Computed values

With r2SCAN meta-GGA, we obtain for Tl2Sn2TaO5 (space group P4mm) a volume of 18.3 Å³ per atom.